Calculated properties

According to r2SCAN, orthorhombic Ti$_{4}$Pt$_{3}$Cu$_{4}$ (Immm, #71) has a net magnetic moment μ of 0.00 μ_B/atom. According to r2SCAN+rVV10, rhombohedral PdTe (R$\bar{3}$m, #166) has a small-sphere absorption in water over the 400–700 nm range of 32 μm²/μm³ and a small-sphere absorption in water over the 700–1350 nm range of 3.3 μm²/μm³. According to r2SCAN+rVV10, orthorhombic Cu$_{2}$SnTe$_{3}$ (Imm2, #44) has an elastic tensor component C$_{11}$ of 88.0 GPa, an elastic tensor component C$_{12}$ of 27.9 GPa, an elastic tensor component C$_{13}$ of 46.9 GPa, an elastic tensor component C$_{22}$ of 93.8 GPa, an elastic tensor component C$_{23}$ of 42.8 GPa and an elastic tensor component C$_{33}$ of 73.4 GPa. At the r2SCAN+U level, orthorhombic PbUF$_{6}$ (Cmme, #67) shows a calculated minimum direct band gap of 1.84 eV and a calculated E$_{g}$ (with SOC) of 1.57 eV. According to r2SCAN, tetragonal PtCu$_{4}$Au$_{4}$ (I4/mmm, #139) has a L* of 83, a CIE a* of 1, a CIELAB b* of 7 and a C* of 7. At the r2SCAN level, orthorhombic Ca$_{4}$FeN$_{4}$ (Ibca, #73) shows a conduction-band effective mass of 6.20 m₀. At the r2SCAN level, the 119Sn Mössbauer effect in orthorhombic Li$_{7}$Sn$_{2}$ (Cmmm, #65) shows an average isomer shift relative to CaSnO$_{3}$ or SnO$_{2}$ of 1.79 mm/s. At the r2SCAN+U level, Sr2AlV11O22 (Amm2) shows an energy offset ΔE to the next same-spin valence band of 0.00 eV. According to r2SCAN, orthorhombic TaCoB$_{2}$ (Pnma, #62) has a plasma frequency of 1.98 eV, a root-mean-square Fermi velocity of 2.23 ×10⁵ m/s, a ρλ of 29.9 ×10⁻¹⁶ Ω m², a minimum unscreened plasma frequency of 1.83 eV, a Drude plasma energy (maximum over directions) of 2.07 eV and a resistivity scaling figure of merit ρλ for the best axis of 27.2 ×10⁻¹⁶ Ω m². According to r2SCAN, orthorhombic Pd$_{3}$Sn$_{2}$As (Cmc2$_{1}$, #36) has a DOS at E$_{F}$ with SOC of 0.31 per eV per atom. At the r2SCAN+rVV10 level, CsAgCaCl4 (P21/m) shows a m$_{h}$* along b of 1.1 m₀ and a m$_{h}$* along a of 22 m₀. At the r2SCAN+rVV10 level, monoclinic Ag$_{2}$CdSnS$_{4}$ (Pm, #6) shows a calculated E$_{g}$ (with SOC) of 0.00 eV. At the r2SCAN+rVV10 level, monoclinic BaHI$_{2}$ (C2/m, #12) shows a density of states effective mass for electrons of 0.93 m₀, a 300 K effective density of conduction-band states N$_{C}$ of 2.3e+19 cm⁻³, an energy distance from the lowest conduction band to the next of 0.30 eV, a hole effective mass m$_{p}$* of 1.3 m₀, a hole DOS effective mass of 1.4 m₀ and an effective density of states in the valence band at 300 K of 4.2e+19 cm⁻³. At the r2SCAN level, rhombohedral YAu$_{4}$Zn$_{2}$Al (R$\bar{3}$m, #166) shows an electric field gradient V$_{zz}$ at Y of 0.83 ×10²¹ V/m², an asymmetry parameter η of the Y EFG tensor of 0.00, an electric field gradient V$_{zz}$ at Zn of 3.76 ×10²¹ V/m², an asymmetry parameter η of the Zn EFG tensor of 0.00, an unsigned quadrupole coupling constant (QCC) of Zn of 11.1 MHz and a max. NQR freq. (Zn) of 3.33 MHz. According to r2SCAN+rVV10, Th3BSe2 (C2/m) has a ΔH$_{f}$ of -1.36 eV per atom. According to r2SCAN+rVV10, monoclinic Cs$_{2}$Li$_{2}$PaTe$_{4}$ (C2/m, #12) has an elastic tensor component C$_{11}$ of 46.5 GPa, an elastic tensor component C$_{12}$ of 12.5 GPa, an elastic tensor component C$_{13}$ of 17.2 GPa, an elastic tensor component C$_{22}$ of 46.8 GPa, an elastic tensor component C$_{23}$ of 17.0 GPa and an elastic tensor component C$_{33}$ of 37.2 GPa.